TaBiBa2O6 in No. 12, +2% uniaxial strain along [001]; r2SCAN; εs: 160